We ran PBE+D3(BJ) on ReS2Se2Sn in P3m1 (+1.5% biaxial strain parallel to (0001)) and found that its near-Fermi-level density of states (DOS, window half-width ≈ 0.2 eV) is 0.403 states/eV per atom, its strain energy Es is 5.277 meV atom⁻¹ and its mean in-plane stress (negative in compression) is 2.907 GPa.
When AgCu2Sn intermetallic in Pm (+0.8% [010] uniaxial strain) is calculated with LDA, the lattice parameter a is 4.786 Å, the b is 4.357 Å, the lattice parameter c is 5.698 Å, the ρ_calc is 9.887 g/cm3, the mean nearest-neighbour (NN) spacing is 2.632 Å and the shortest Cu nearest-neighbour distance is 2.563 Å.
When GeHfO8SiZr in I-4 is calculated with PBEsol, the lattice parameter a is 4.786 Å, the lattice parameter c is 10.45 Å, the ρ_calc is 6.911 g/cm3, the mean nearest-neighbour (NN) spacing is 1.785 Å, the shortest Zr nearest-neighbour distance is 2.104 Å and the longest Zr bond length in the first coordination shell is 2.296 Å.
When ruthenium iridium nickel silicide (RuIrNiSi6) in I4mm (under 4.5 GPa pressure) is calculated with r2SCAN, the lattice parameter a is 3.839 Å, the lattice parameter c is 17.14 Å, the ρ_calc is 6.843 g/cm3, the mean nearest-neighbour (NN) spacing is 2.367 Å and the average distance from the Ir site to its 8 nearest neighbors is 2.436 Å.
When magnesium aluminum nitride (Mg3Al2N4) in C2/c is calculated with PBEsol, the εs is 15.6.
We ran MS2 on AgCu intermetallic in P4/mmm (+3% [001] uniaxial strain) and found that its calculated bandgap is 0.00 eV.
When cristobalite-type boron arsenate (+3% [110] uniaxial strain) is calculated with PET-OMAD-S+D3(BJ) (machine-learned potential), the lowest optical phonon frequency at Γ (imaginary shown as negative) is 206.5 cm^-1.
We ran SCAN on Fe2CoNi in P2/m and found that its net spin moment is 1.98 μB per atom.
We ran PBEsol on MoCr2Si6 in C222 (-0.5% biaxial strain in the (010) plane) and found that its longest Cr bond length in the first coordination shell is 2.588 Å and its relative change in the (010) interplanar spacing is 0.239 %.
When ordered Mg0.5Zn0.5O in Cm is calculated with LDA, the ΔHf is -2.19 eV per atom.
When InS4Sb in Cmmm (under 6 GPa pressure) is calculated with PBEsol (remark: doubtful), the near-Fermi-level density of states (DOS, window half-width ≈ 0.2 eV) is 0.162 states/eV per atom.
When NaCl-type strontium oxide is calculated with GW (G₀W₀@PBE), the calculated bandgap is 4.94 eV. Experimentally, it has a band gap of 6.0 eV.